DFT results

Crystal	Symmetry	Functional	Remark	Mixing energy relative to AgZn and PdZn in the R-3m structure [meV per atom]
AgPdZn2	P2/m	PW91	doubtful: it includes the strain energy of another functional's geometry	-13.61